ordered KI1.5Cl0.5 [P-1, No. 2] by r²SCAN (remark: doubtful: the cell and its end members may not have kept one structure) => energy of mixing from KCl2 and KI2 in the C2/m structure 17.34 meV/atom